DFT results

| Crystal | System | Theory | Remark | Isotropic ²⁹Si hyperfine parameter A<sub>iso</sub> [MHz] | ²⁹Si anisotropic hyperfine parameter b (with A∥ = a + 2b) [MHz] |
|---|---|---|---|---|---|
| diamond cubic Si | cobalt interstitial neighboring substitutional aluminum (Co<sub>i</sub>–Al<sub>Si</sub>), charge 0, spin 1, about C3v symmetry, nucleus: Si with 4 Si at 2.35 to 2.36 Å, 4.53 Å from the atom with the most spin, mean of 3 alike | PBEsol on HSE06 geometries | the isotropic part lacks core polarization | -3.48 | -0.58 |